DFT results

β-Si₃N₄, carbon–vacancy complex (C_N–V_N), at N sites with 3 Si neighbors (average 1.73 Å) and 3 Si neighbors (average 1.74 Å), spin moment 0 μB in the +2 charge state and 1 μB in the +1 charge state, with the +1 charge state in a metastable structure
functional: HSE06
remark: one charge is never the lowest (negative U); such energies were too low in their lab check
vertical transition energy for radiative electron capture, initial charge state +2: 2.21 eV
E_opt (vertical), hole photoionization to the valence band from charge +2: 3.56 eV

the aqueous cleavage of the Hf-N bond of HfF3-NH2 (a cluster model of the oxidised surface of a nitride of Hf) by acid hydrolysis with H3O⁺, 3 further explicit waters, etchant at 1 mol/L, hydrolysis
functional: ωB97M-V/SMD//B3LYP-D4
remark: this method missed its lab check; the metal has fewer neighbors than in many solids, so may react far more easily than its film; the metal may hold too few waters; ωB97M-V's barriers on metals are below measured ones
ΔE‡_elec(gas) contribution to ΔG‡ (25 °C): 38.1 kJ/mol
solvation contribution to the Gibbs free energy of activation (implicit solvent, 25 °C): 10.3 kJ/mol
ZPE correction to the activation free energy at 25 °C: -5.2 kJ/mol
ΔH_therm contribution to ΔG‡(25 °C): 0.2 kJ/mol
entropic component of the activation free energy (−TΔS, 25 °C): -0.2 kJ/mol

4H-SiC, nitrogen–hydrogen complex (N_C–Hᵢ), lowest formation energy configuration for each q
functional: HSE06
remark: the pair may not be bound; not checked against measurements
relaxation volume for q = +2, EF at the VBM: -0.3 Å³
relaxation volume for q = +2, EF at the CBM: 0.4 Å³
∂E^f/∂ε_biax, (001) plane, tensile ε > 0, q = +2, EF = VBM: -55 meV/%
minimum ∂E_form/∂ε over orientations, uniaxial tension along [100] with lateral relaxation, charge state +2, Fermi level at Ev: -61 meV/%
maximum strain derivative of the defect formation energy over orientations, uniaxial tension along [100], charge state +2, Fermi level at the VBM: 1 meV/%

gas-phase formation of AlClF₂ and CH₄ from Al(CH₃)ClF and HF by protonolysis
functional: transition-state theory with Eckart tunneling on PBE0-D3(BJ)//ωB97X-D3(BJ)
remark: the same calculation in ωB97M-V missed its lab check on rates; overstated, as the saddle lies below the reactants
log10 k_HPL at 100 °C (k in cm³/molecule/s): -10.4
log10 k_HPL at 200 °C (k in cm³/molecule/s): -10.9
log10 k_HPL at 300 °C (k in cm³/molecule/s): -11.3
log10 k_HPL at 400 °C (k in cm³/molecule/s): -11.5